Computed values

With r²SCAN+rVV10, we obtain for C22H26CdN8O6 (space group P-1) a mean Bader charge (Cd) of 1.30 e, a mean Bader charge (C) of 0.22 e, a mean Bader charge (O) of -0.58 e, a mean Bader charge (N) of -0.72 e and a mean Bader charge (H) of 0.12 e. Calculations on WNiSi (space group Pnma) with r²SCAN yield a mean Bader charge (W) of 0.64 e, a mean Bader charge (Ni) of -0.57 e and a mean Bader charge (Si) of -0.07 e. Calculations on Sr2BiSbO6 (space group Pn-3) with r²SCAN yield a mean Bader charge (Sr) of 1.65 e, a mean Bader charge (Bi) of 1.98 e, a mean Bader charge (Sb) of 3.02 e and a mean Bader charge (O) of -1.38 e. With r²SCAN+U+rVV10, we obtain for BiCl₆CuTl (space group #5) a mean Bader charge (Tl) of 0.80 e, a mean Bader charge (Bi) of 1.75 e, a mean Bader charge (Cu) of 1.03 e and a mean Bader charge (Cl) of -0.60 e. With r²SCAN+rVV10, we obtain for SbSe2 (space group Cm) a mean Bader charge (Sb) of 0.99 e and a mean Bader charge (Se) of -0.49 e. With r²SCAN, we obtain for Au₂ScY₂ (space group #127) a mean Bader charge (Y) of 1.66 e, a mean Bader charge (Sc) of 0.98 e and a mean Bader charge (Au) of -2.15 e. With r²SCAN, we obtain for BCrV (space group #62) a mean Bader charge (V) of 1.07 e, a mean Bader charge (Cr) of 0.34 e and a mean Bader charge (B) of -1.41 e. Calculations on F₆MgMoNa (space group #163) with r²SCAN+U yield a mean Bader charge (Na) of 0.92 e, a mean Bader charge (Mg) of 1.79 e, a mean Bader charge (Mo) of 2.16 e and a mean Bader charge (F) of -0.81 e. Calculations on Cl₁₂Cs₄CuP₂ (space group #12) with r²SCAN+rVV10 yield a mean Bader charge (Cs) of 0.87 e, a mean Bader charge (Cu) of 0.97 e, a mean Bader charge (P) of 1.34 e and a mean Bader charge (Cl) of -0.60 e. Calculations on Lu3Pd4 (space group R-3) with r²SCAN yield a mean Bader charge (Lu) of 1.65 e and a mean Bader charge (Pd) of -1.24 e. With r²SCAN, we obtain for FK₃O₄Se (space group #140) a mean Bader charge (K) of 0.88 e, a mean Bader charge (Se) of 2.93 e, a mean Bader charge (O) of -1.17 e and a mean Bader charge (F) of -0.88 e. Calculations on Rb₂ZrF₆ (rubidium hexafluorozirconate) (space group #164) with r²SCAN yield a mean Bader charge (Rb) of 0.92 e, a mean Bader charge (Zr) of 2.85 e and a mean Bader charge (F) of -0.78 e. Calculations on Sc4RhZn2Al (space group R-3m) with r²SCAN yield a mean Bader charge (Sc) of 1.45 e, a mean Bader charge (Rh) of -2.26 e, a mean Bader charge (Zn) of -1.16 e and a mean Bader charge (Al) of -1.24 e. Calculations on Ga₅V₂ (space group #127) with r²SCAN yield a mean Bader charge (V) of 0.78 e and a mean Bader charge (Ga) of -0.31 e. Calculations on Sb₄Sr₃Zn₂ (space group #12) with r²SCAN+rVV10 yield a mean Bader charge (Sr) of 1.40 e, a mean Bader charge (Zn) of 0.21 e and a mean Bader charge (Sb) of -1.16 e. Calculations on Al₃SnSr₄ (space group #25) with r²SCAN yield a mean Bader charge (Sr) of 1.31 e, a mean Bader charge (Al) of -1.07 e and a mean Bader charge (Sn) of -2.03 e. With r²SCAN+rVV10, we obtain for Cs₂OsCl₆ (caesium hexachloroosmate) (space group #139) a mean Bader charge (Cs) of 0.87 e, a mean Bader charge (Os) of 1.52 e and a mean Bader charge (Cl) of -0.54 e. With r²SCAN+rVV10, we obtain for As₂Ca₄Te (space group #227) a mean Bader charge (Ca) of 1.44 e, a mean Bader charge (As) of -2.11 e and a mean Bader charge (Te) of -1.54 e. With r²SCAN+U, we obtain for Cl₄F₃Mn₂Rb₃ (space group #44) a mean Bader charge (Rb) of 0.87 e, a mean Bader charge (Mn) of 1.57 e, a mean Bader charge (Cl) of -0.81 e and a mean Bader charge (F) of -0.84 e. Calculations on K3NaAm2O6 (space group C2/c) with r²SCAN yield a mean Bader charge (K) of 0.82 e, a mean Bader charge (Na) of 0.87 e, a mean Bader charge (Am) of 2.22 e and a mean Bader charge (O) of -1.29 e. Calculations on Ag₂AuMn (space group #25) with r²SCAN yield a mean Bader charge (Mn) of 0.92 e, a mean Bader charge (Ag) of -0.11 e and a mean Bader charge (Au) of -0.69 e. Calculations on Ag₅Ga₂Zn₅ (space group #12) with r²SCAN yield a mean Bader charge (Ag) of -0.23 e, a mean Bader charge (Zn) of 0.21 e and a mean Bader charge (Ga) of 0.03 e. With r²SCAN, we obtain for CrGeOS (space group #8) a mean Bader charge (Cr) of 1.33 e, a mean Bader charge (Ge) of 0.95 e, a mean Bader charge (O) of -1.30 e and a mean Bader charge (S) of -0.98 e. With r²SCAN, we obtain for Ti2Pd2Cu3 (space group C2/m) a mean Bader charge (Ti) of 1.48 e, a mean Bader charge (Pd) of -0.94 e and a mean Bader charge (Cu) of -0.36 e.